DFT results

| Compound | Symmetry | System | Theory | Remark | Result |
|---|---|---|---|---|---|
| RaCo2ThO6 | P4/mmm, No. 123 | without spin polarization | r2SCAN meta-GGA | - | cell volume per atom 12 Å3/atom |
| LiTi4CrBi2 | I4/mcm | double counting: fixed, kelvin: 600 | PBEsol+DMFT at 600 K with a fixed double counting, paramagnetic | - | DMFT bandgap Eg in the PM phase 0.0 eV; DMFT mass enhancement 1/Z 1.3; Sommerfeld parameter γ per f.u. in dynamical mean-field theory (DMFT) 16.5 mJ/(mol K²); largest dynamically screened local magnetic moment along a single axis in the paramagnetic phase (DMFT) 0.2 Bohr magnetons; largest equal-time local moment along one axis in DMFT 2.03 Bohr magnetons |
| Pt6Cu2B | Fm-3m, No. 225 | - | r2SCAN meta-GGA | - | mass per unit volume 17.17 g/cm3; E_coh 5.50 eV atom⁻¹; D(EF) 0.78 per eV per atom |
| RbEuBi | P4/nmm, No. 129 | - | r2SCAN+rVV10 | the magnetic order is undecided | magnetic moment 2.3 Bohr magnetons per atom |
| BaTb2NiO5 | Immm, No. 71 | - | r2SCAN+rVV10 | - | shear modulus 78 GPa; elastic modulus (E) 200 GPa |
| BaAcMnFeO6 | F-43m, No. 216 | - | r2SCAN meta-GGA | - | mass per unit volume 7.75 g/cm3; decomposition energy (negative if stable) 6 meV atom⁻¹; E_coh 5.75 eV atom⁻¹ |
| CsNbI3 | P-6m2, No. 187 | - | r2SCAN+rVV10 | - | cell volume per atom 39 Å3/atom |
| ZrNbOs2 (110) | Fm-3m, No. 225 | - | r2SCAN meta-GGA | - | electron work function 4.3 eV |
| Li2PdCr2O8 | P-1 | - | r2SCAN meta-GGA | - | mass per unit volume 3.70 g/cm3; decomposition energy (negative if stable) 8 meV atom⁻¹; E_coh 4.60 eV atom⁻¹ |
| H3SiAsO6 | P1 | - | r2SCAN+rVV10 | - | mass per unit volume 3.74 g/cm3; decomposition energy (negative if stable) 47 meV atom⁻¹; E_coh 4.54 eV atom⁻¹ |
| elpasolite-type Cs2NaAlF6 | - | - | DFT (PBE) | - | ΔHf -3.1 eV atom⁻¹ |
| Cs2AgBi | Cmcm, No. 63 | - | r2SCAN+rVV10 | - | ΔHf -0.4 eV atom⁻¹ |
| GdYbLuO4 | Cmc21 | - | r2SCAN meta-GGA | - | ΔHf -3.5 eV atom⁻¹ |
| HoTiTa3C5 | R3m, No. 160 | without spin polarization | DFT (PBE) | - | bulk modulus 261 GPa |
| TlPb2F5 | I4/mcm, No. 140 | - | r2SCAN meta-GGA | - | magnetic moment 0.0 Bohr magnetons per atom |
| TlCoBr3 | R-3c | - | r2SCAN+rVV10 fit to orders, Monte Carlo | - | Néel point from a spin-model fit to magnetic orders 326 K |